Computed values

According to r2SCAN meta-GGA, Er on Ga2AsSb(110) has an interface energy E$_{int}$ of -3.76 J/m².